When the rhombohedral ReMo(10-10) surface (R-3m) (4.0 Å film) is calculated with GGA-PBE, the mean nearest-neighbour (NN) spacing is 2.551 Å, the slab thickness d between the centres of the outermost atoms is 2.735 Å and the minimum atomic pair distance r_min is 2.521 Å.
We ran DFT-LDA on In substituting for Al in B2 NiAl (Pm-3m) (1 in 16) and found that its substitution energy is 1.5 eV.
We ran GGA-PBEsol on Mg_Li (next to 4 As, 4 Fe and 1 P) in tetragonal Fe2Li2PAs (P4mm) (6.25% Mg) and found that its a-axis lattice constant is 3.719 Å, its c is 5.953 Å, its mean dopant-site bond length (CN = 9) is 2.758 Å and its volume change per atom is 0.357 %.
We ran GGA-PBE on neutral V_Ga in rhombohedral GaF3 (32-atom cell) and found that its average displacement of first-nearest-neighbor atoms away from the defect site is -0.009 Å and its maximum change in position of a host atom is 0.604 Å.